Computed values

AlB₂P₃ (P3m1, no. 156), -0.75% [0001] uniaxial strain | HSE06 | theoretical Eg^dir 2.314 eV | E(ε) − E(0) 0.829 meV per atom | applied uniaxial stress (σ > 0 for tension) -2.449 GPa
Ti₃Pt₄ (I4/mmm, no. 139) | PET-OMat-S (machine-learned potential) | single-crystal elastic constant C44 76.95 GPa | Voigt-Reuss-Hill Poisson ratio ν_VRH 0.352
MgPb₄Te₃SSe (Cm, no. 8) | PET-OMAD-S (machine-learned potential) | isotropic aggregate VS 1.661 km/s | ΘD (elastic) 179.3 K
Ti₂CSn (R3̄m, no. 166) | optB86b-vdW | volume 15.0 Å3/atom
CsInMo₂O₈ (P3̄m1, no. 164) | r²SCAN (remark: without LO-TO splitting) | highest phonon wavenumber at q = 0 (without LO–TO splitting) 985 cm^-1
InGaTe₂ (R3̄m, no. 166) | r²SCAN | lattice constant a 4.281 angstrom | unit-cell edge length c 20.98 angstrom | calculated density 6.578 g/cc | mean nearest-neighbor separation 3.010 angstrom
C (Fd-3m) | HISS (remark: without LO-TO splitting) | highest phonon wavenumber at q = 0 (without LO–TO splitting) 1430 cm^-1; vs expt.: highest zone-centre phonon 1332 cm⁻¹ (diamond, single crystal, T2g, Raman)
K2RbIrH6 (Fm-3m) | PBEsol | me* 0.46 m₀
Cu₃TaS₃Te (R3m, no. 160) | r²SCAN | volume 22.0 Å3/atom
Ti₂RuMoN₂ (Imm2, no. 44) | TM | DOS within ~0.2 eV of EF 0.379 states/eV per atom
IrPt₂Pd (P4/mmm, no. 123), in the unit cell of CoPt₂Pd | HSE06 | lowest zone-center optical phonon frequency (negative if imaginary) 78.69 cm^-1
InGa₅B₂Sb₈ (R3m, no. 160), -2% [112̄0] uniaxial strain | r²SCAN | lattice constant a 4.221 angstrom | unit-cell edge length c 83.76 angstrom | calculated density 5.700 g/cc | mean nearest-neighbor separation 2.517 angstrom | distance from gallium to the closest atom in its first coordination shell 2.596 angstrom | longest Ga bond length in the first coordination shell 2.645 angstrom
RbLiCu2Br4 (I222) | PBEsol | formation energy from the elements -1.03 eV/atom
MgCd₃Te₄ (Pmm2, no. 25) | PET-MAD-S 1.6 (machine-learned potential) | formation energy from the elements -0.71 eV/atom
Pd₃ZnO₆ (Cmmm, no. 65) | r²SCAN (remark: doubtful: the gap is so narrow that the bands may be inverted) | me* 0.56 m₀
Al₂BPAs₂ (P3m1, no. 156), biaxially strained by -1% in the (0001) plane | PBEsol on HSE06 bands+SOC | directionally averaged electron mobility at 300 K 713.5 cm²/(V s) | electron mobility (strain-plane average, 300 K) 967.2 cm²/(V s) | out-of-plane component of the electron mobility μn under in-plane strain (300 K) 206.1 cm²/(V s) | isotropically averaged hole mobility (T = 300 K) 438.1 cm²/(V s) | average μh in the strain plane at 300 K 577.8 cm²/(V s) | μh,⊥ (⊥ to strained plane, T = 300 K) 158.7 cm²/(V s)
Ba₄CaSe₅ (I4/mmm, no. 139), in the unit cell of Ba₄CaTe₅ | PBEsol | lowest zone-center optical phonon frequency (negative if imaginary) -70.76 cm^-1 | mean high-frequency relative permittivity 5.167 | zero-frequency electronic refractive index (directional average) 2.273 | Δn (ne − no) -0.003
TiSi3C4 (R3m) | HSE06 | theoretical Eg^dir 2.357 eV
WReS4 (P-6m2) | rVV10 | lowest zone-center optical phonon frequency (negative if imaginary) 25.63 cm^-1
Sc₃Ni₂Zn (P4/mmm, no. 123) | PET-OMat-S (machine-learned potential) | single-crystal elastic constant C44 47.61 GPa | Voigt-Reuss-Hill Poisson ratio ν_VRH 0.308 | vL (polycrystal) 5.264 km/s | isotropic aggregate VS 2.773 km/s | ΘD (elastic) 360.6 K
Ag₅Zn (Pmmm, no. 47) | GAM | DOS within ~0.2 eV of EF 0.261 states/eV per atom
Zr₃Si₄C₇ (R3m, no. 160) | SevenNet-0 (machine-learned potential) | lowest zone-center optical phonon frequency (negative if imaginary) 40.54 cm^-1
ZnSe (P3m1), +3% biaxial strain in the (0001) plane, other dimensions held | PBEsol | E(ε) − E(0) 18.14 meV per atom | mean biaxial stress (tension positive) 4.052 GPa
Al₄PAs₂Sb (P4̄2m, no. 111) | HSE06 | theoretical Eg^dir 1.242 eV | harmonic mean of the directional hole effective masses 0.262 m₀